At the transition-state theory on ωB97M-V//r2SCAN+rVV10 level, the etch step (*O)2Si(OH)2 + HF(g) + H2O(g) → (*O)SiF(OH)2 + *OH + H2O(g) (HF breaking the Si-O back bond, with H2O as the proton's relay) on α-quartz SiO2(0001) with 9.7 OH per nm², all in geminal Si(OH)2 pairs (1.44 nm² cell) (remark: r2SCAN+rVV10 missed its lab check on barriers; the products lie above the transition state) shows a log10 of the rate constant of crossing the barrier in s⁻¹ (from the adsorbed state, 25 °C) of -13.4, a log10 of the rate constant of crossing the barrier in s⁻¹ (from the adsorbed state, 250 °C) of -2.9 and a log10 of the rate constant of crossing the barrier in s⁻¹ (from the adsorbed state, 600 °C) of 2.7.
According to transition-state theory on HSE06-D3(BJ)//r2SCAN+rVV10, the reaction CH3* + H* → CH4(g) (recombinative desorption) at two neighbouring top atoms (Ga-CH3 and Ga-H) on otherwise H-terminated GaN(0001) slab with its in-plane lattice constants strained by −3.0% (H on three top atoms in four, 0.99 nm² cell) (remark: r2SCAN+rVV10 missed its lab check on barriers) has a log10 of the rate constant of crossing the barrier in s⁻¹ (700 °C) of -0.3, a log10 of the rate constant of crossing the barrier in s⁻¹ (900 °C) of 1.9 and a log10 of the rate constant of crossing the barrier in s⁻¹ (1100 °C) of 3.6.
At the transition-state theory on ωB97M-V//r2SCAN+rVV10 level, the reaction CH3* + H* → CH4(g) (recombinative desorption) at two bonded surface atoms (Ga-CH3 and As-H) on otherwise unpassivated GaAs(110) surface (1.35 nm² cell) (remark: r2SCAN+rVV10 missed its lab check on barriers; a higher saddle may lie on the way) shows a log10 of the rate constant of crossing the barrier in s⁻¹ (400 °C) of -0.1, a log10 of the rate constant of crossing the barrier in s⁻¹ (550 °C) of 2.3 and a log10 of the rate constant of crossing the barrier in s⁻¹ (700 °C) of 4.0.
According to transition-state theory on ωB97M-V//r2SCAN+rVV10 with a CCSD(T) cluster correction, the etch step (*Si)2(*SiH)SiF + HF(g) + HF(g) → (*Si)(*SiH)SiF2 + *SiH + HF(g) (HF breaking the Si-Si back bond, with a second HF as the proton's relay) on Si(100) 2×1 with both atoms of every dimer bearing one H (1.18 nm² cell) (remark: r2SCAN+rVV10 missed its lab check on barriers) has a log10 of the rate constant of crossing the barrier in s⁻¹ (from the adsorbed state, 25 °C) of -13.3, a log10 of the rate constant of crossing the barrier in s⁻¹ (from the adsorbed state, 250 °C) of -2.4 and a log10 of the rate constant of crossing the barrier in s⁻¹ (from the adsorbed state, 600 °C) of 3.4.